According to LDA, monoclinic In2N4P2Sc3Y (C2/m) has an average DOS within approximately ±0.4 eV of the Fermi level of 0.159 states/eV per atom.

Experimentally, undoped ZnSe (wurtzite, P63mc) has a band gap of 2.8 eV (0 K, direct). According to revPBE, Se-site As (AsSe) in wurtzite zinc(II) selenide (25% As-doped) has a calculated widest band gap in the vicinity of the Fermi level of 0.582 eV and a calculated HOMO-LUMO gap of 0.000 eV.